Simulation summary

Formula, Space group, System, Theory, Remark, Result, measured
RuTiBiO₆, P312, -, r2SCAN meta-GGA, -, energy of formation -1.91 eV/atom, -
HfIn₂MgO₆, R3, evaluated at temperature T = 600 K, r2SCAN meta-GGA, -, lattice thermal conductivity 3.6 W/(m K); isotopically pure lattice thermal conductivity 3.7 W/(m K); lattice thermal conductivity in 100 nm grains 2.5 W/(m K); lattice thermal diffusivity 1.1 mm²/s; isochoric heat capacity 3.20 MJ/(m³ K); heat capacity weighted anharmonic linewidth percent of frequency 4.4, -
trichromium dicarbide, Pnma, -, r2SCAN meta-GGA, -, mean on site force constant (Cr) 257 N/m; mean on site force constant (C) 213 N/m, -
V₂Mg₂BaO₈, R3̄, -, r2SCAN meta-GGA, -, "rms displacement at 298 K (Ba, c) 0.101 Å; rms displacement at 298 K (Ba, perpendicular to c) 0.102 Å; rms displacement at 298 K (Mg, c) 0.094 Å; rms displacement at 298 K (Mg, perpendicular to c) 0.073 Å; rms displacement at 298 K (V, c) 0.074 Å; rms displacement at 298 K (V, perpendicular to c) 0.066 Å", -
Ir₃TbB₂, P6/mmm, holes, HSE06 hybrid DFT, -, Seebeck coefficient at 300 K (doping 1e+18 per cm³) -5 μV/K; Seebeck coefficient at 300 K (doping 1e+19 per cm³) -5 μV/K; Seebeck coefficient at 300 K (doping 1e+20 per cm³) -5 μV/K; Seebeck coefficient at 300 K (doping 1e+21 per cm³) -4 μV/K, -
2H delafossite copper(I) chromite, -, evaluated at temperature T = 300 K, r²SCAN+U, -, frequency below which heat is carried (50%) 79 cm-1; frequency below which heat is carried (90%) 238 cm-1, -
SrSb₂F₁₂, P1̄, -, r²SCAN+rVV10 and r²SCAN, -, strongest infrared line 619 cm-1; strongest infrared line's intensity 500 km/mol; total infrared intensity 2735 km/mol; highest polar longitudinal frequency 725 cm-1, -
BaRuCl6, C2/c, -, r²SCAN+rVV10, -, mean on site force constant (Ba) 65 N/m; mean on site force constant (Ru) 306 N/m; mean on site force constant (Cl) 87 N/m, -
HgMgS₂, P3m1, -, HSE06 hybrid DFT, -, electronic permittivity 5.33; refractive index 2.31; birefringence 0.058; reflectance below the gap 0.156; electronic polarisability 13.7 Å³ per formula unit, -
BaBPO5, P3121, at 600 K, r2SCAN meta-GGA, -, median speed (heat carriers along the best direction) 2.7 km/s; median lifetime (heat carriers along the best direction) 0.54 ps, -
nalipoite (Li₂NaPO₄), -, -, r2SCAN meta-GGA, -, strongest infrared line 1036 cm-1; strongest infrared line's intensity 720 km/mol; total infrared intensity 3911 km/mol; highest polar longitudinal frequency 1135 cm-1, -
GaScS₃, Pnma, evaluated at temperature T = 600 K, r2SCAN meta-GGA, -, median speed (heat carriers along the worst direction) 2.0 km/s; median lifetime (heat carriers along the worst direction) 30 ps, -
famatinite Cu₃SbS₄, I4̄2m, -, r2SCAN meta-GGA, -, calculated band gap 0.00 eV, "band gap 0.74 eV (famatinite, 298 K)"
Ac₄O₂S₃F₂, P3̄m1, -, r2SCAN meta-GGA, -, mean on site force constant (Ac) 164 N/m; mean on site force constant (O) 104 N/m; mean on site force constant (S) 82 N/m; mean on site force constant (F) 94 N/m, -
Ir₃PuB₂, P6/mmm, -, r2SCAN meta-GGA, -, strongest Raman line 656 cm-1, -
calcium selenate, Cmce, conduction-band electrons, r²SCAN+SOC, -, Seebeck coefficient at 900 K (doping 1e+18 per cm³) -568 μV/K; Seebeck coefficient at 900 K (doping 1e+19 per cm³) -371 μV/K; Seebeck coefficient at 900 K (doping 1e+20 per cm³) -184 μV/K; Seebeck coefficient at 900 K (doping 1e+21 per cm³) -52 μV/K, -
Mn5O9F, P1, at 300 K, r²SCAN+U+rVV10, -, median free path (heat carriers) 71 nm; median speed (heat carriers) 4.9 km/s; median lifetime (heat carriers) 15 ps, -
indium(II) telluride, P6̄m2, -, r2SCAN meta-GGA, -, refractive indices for light polarised (across c) 2.960; refractive indices for light polarised (along c) 2.851, -
TaMnLaSrO₆, Pc, -, r²SCAN+U, -, volume 13.3 Å³/atom, -
MnTi2O5, Cmcm, -, r²SCAN+U, -, energy above hull 16 meV/atom; density 4.04 g/cm³, -
Zn₂MgO₃, Cc, -, r2SCAN meta-GGA, signs depend on the cell's orientation, piezoelectric stress coefficient (e11) 0.66 C/m²; piezoelectric stress coefficient (e12) -0.65 C/m²; piezoelectric stress coefficient (e13) 0.01 C/m²; piezoelectric stress coefficient (e15) 0.46 C/m²; piezoelectric stress coefficient (e24) 0.47 C/m²; piezoelectric stress coefficient (e26) -0.66 C/m², -
Au₂BaF₈, I4̄, -, r2SCAN meta-GGA, signs depend on the cell's orientation, electrons' part of the Pockels coefficient (r51) 0.38 pm/V; electrons' part of the Pockels coefficient (r63) 0.21 pm/V; electrons' part of the Pockels coefficient (r13) 0.33 pm/V; electrons' part of the Pockels coefficient (r41) 0.23 pm/V, -
ordered MgTe₀.₅S₀.₅, I4̄2d, evaluated at temperature T = 300 K, r²SCAN+rVV10, -, cubic forces at classical thermal displacements percent of harmonic 21; four phonon percent of heat carrying phonons scattering 10; tunnelling percent of conductivity 1, -
Al₂SrC₂, P3̄m1, evaluated at temperature T = 600 K, r2SCAN meta-GGA, -, lattice thermal conductivity within one 100 nm grain (a) 7.6 W/(m K); lattice thermal conductivity within one 100 nm grain (b) 7.6 W/(m K); lattice thermal conductivity within one 100 nm grain (c) 3.1 W/(m K), -